crystal, case, theory, remark, Ea relative to separately adsorbed reactants [eV]
the reaction CHC(O)O* + O* → CC(O)O* + OH* on Mo(110), -, rev-vdW-DF2, this method missed its lab check, 1.40
reaction CH2CHC(O)CHCCHC* + O* → CHCHC(O)CHCCHC* + OH* on the Ru(0001) surface, -, rev-vdW-DF2, this method missed its lab check, 1.58
reaction Rh(cod)(Cp)* + H* → Rh(cod)* + CpH* on Rh(111) precovered with 5.1 H per nm², "1.57 nm² cell, cod: 1,5-cyclooctadiene", optB88-vdW//rev-vdW-DF2, "the same calculation in rev-vdW-DF2 missed its lab check on clean surfaces' barriers; the path may rise further; a lower path may have been missed; only an estimate, as no saddle converged", 0.77